Simulation summary

TlCr2SnO8 [C2/m, #12]
functional: HSE06
calculated energy band gap: 0.2 eV